Na3SI (R3m); DFT (PBE); ρ_calc 2.497 g/cm^3; average nearest-neighbor distance 2.881 Å; unit cell dimension a 7.540 Å; cell parameter along the c axis 9.236 Å; min. NN distance for Na 2.665 Å